Computed values

Calculations on aqueous Ga-O scission with HBr as the etching species (Ga(OH)2(H2O)-OGa(OH)2(H2O) cluster for Ga2O3) (3 further explicit waters, etchant at 1 mol/L, its parts already together, a path on which the metal first binds the new group) with PBE0-D3(BJ)/SMD//B3LYP-D4 (remark: this method missed its lab check; includes the metal's uptake of water; the metal may hold too few waters; forms with a further bridge, which can be much lower, were left out) yield a G_rel of the reactant complex (RC) at 25 °C, with the infinitely separated reactants set to zero of -19.0 kJ/mol, a free energy at 25 °C of the intermediate with the bond unbroken and a new non-aqua ligand on the metal centre, relative to the isolated reactants of -48.3 kJ/mol, a G_rel(TS2) at 25 °C (Ga–O bond rupture, isolated reactants = 0) of -9.7 kJ/mol and a product-complex free energy at 25 °C, referenced to the free reactants of -41.2 kJ/mol.
With optB88-vdW//rev-vdW-DF2, we obtain for the reaction Al(CH3)ClI(a) → Al(CH3)Cl(a) + I(a) on Al-terminated γ-TiAl(110) (remark: this method puts whole depositions too far uphill) a ΔE_rxn (species adsorbed separately) of 0.04 eV.
Calculations on acetylacetone (enol) adsorbed on chlorinated monoclinic HfO2(-111), with 2.3 terminal Cl and 6.9 bridging Cl per nm² (coverage 0.76 per nm², intact) with RPA@PBEsol//r2SCAN+rVV10 (remark: not checked against measurements) yield an energy of adsorption, negative when adsorption is favorable of -0.47 eV.
Calculations on the reaction C2H3O2* + H2O → AcOH + OH* at a full inhibitor layer of acetic acid (bound by AcOH + OH* → C2H3O2* + H2O; 3.9 per nm²) on amorphous Ta2O5 film surface with an areal OH density of 4.7/nm² (1.27 nm² cell) with r2SCAN+rVV10 (remark: one patch of a glass that a learned potential made; the reference surface relaxed to a lower form; the slab has a lower form) yield a minimum possible magnitude of the transition state's imaginary frequency of 199 cm⁻¹ and a ZPE correction to the transition-state energy, relative to the separated reactants of 0.03 eV.